DFT (r2SCAN) predicts that YLa₃Cd₂O₈ (space group Amm2) has a volume of 15.6 Å³/atom.